First-principles data

At the PET-OMAD-S (machine-learned potential) level, Cd substituting for In in HfPdAgIn [F-43m] (1 in 8) shows a ΔE_sub of 0.24 eV.
According to r2SCAN-L, Rh substituting for Co in LaCoAl [Pbcm] (1 in 8) (remark: doubtful: it includes the strain energy of another functional's geometry) has a ΔE_sub of -1.36 eV.
At the MACE-MPA-0 (machine-learned potential) level, Fe substituting for Co (next to 8 Al) in Co4Al3Ge [Pmmm] (1 in 16) shows a ΔE_sub of 0.28 eV.
At the BLYP level, Ni-site Cu in tetragonal ZrNiSi [No. 129] (1 out of 8) (remark: doubtful: it includes the strain energy of another functional's geometry) shows a ΔE_sub of 0.62 eV.
According to r2SCAN, Zn-site Li in cubic ZnO₂ [No. 205] (1 out of 16) has a ΔE_sub of -0.34 eV.
According to SevenNet-0 (machine-learned potential), Pt-site Pd in orthorhombic Ca₂PtAu [No. 38] (1 out of 6) has a ΔE_sub of 0.32 eV.
According to PBEsol, Ca-site Na in rhombohedral Ba₂CaBiO₆ [No. 148] (1 out of 4) has a ΔE_sub of 5.15 eV.
According to MACE-MPA-0 (machine-learned potential), Al-site Sn in tetragonal Co₃Al₂Si [No. 123] (1 out of 8) has a ΔE_sub of 1.91 eV.
According to MS1, Ga-site Ge in hexagonal Hf₆CuGa₂ [No. 189] (1 out of 6) (remark: doubtful: it includes the strain energy of another functional's geometry) has a ΔE_sub of -0.55 eV.
According to PET-OMat-S (machine-learned potential), Se-site Cl (site 1 of 4) in monoclinic TaWS₂Se₂ [No. 6] (1 out of 8) (remark: doubtful: it includes the strain energy of another functional's geometry) has a ΔE_sub of 0.48 eV.
At the PET-OMAD-S (machine-learned potential) level, B-site Ga in AlB2-type ZrB₂ (1 out of 16) shows a ΔE_sub of 2.60 eV.
According to r2SCAN, Si-site vanadium in tetragonal Ta₂Si [No. 140] (1 out of 8) has a ΔE_sub of 2.20 eV.
According to optB88-vdW, Pd-site Pt in tetragonal ZrPdAl₅ [No. 123] (1 out of 4) (remark: doubtful: it includes the strain energy of another functional's geometry) has a ΔE_sub of -0.66 eV.
According to SevenNet-l3i5 (machine-learned potential), Co-site Ni in rhombohedral V₂Mn₃CoSi₂ [No. 160] (1 out of 4) has a ΔE_sub of 0.40 eV.
At the r2SCAN level, S-site N (site 2 of 3) in monoclinic Ta₂PdS₆ [No. 12] (1 out of 18) (remark: doubtful: it includes the strain energy of another functional's geometry) shows a ΔE_sub of 2.07 eV.
At the r2SCAN+D3(BJ) level, Zr-site Ti in cubic ZrRu₃C [No. 221] (1 out of 8) shows a ΔE_sub of 0.68 eV.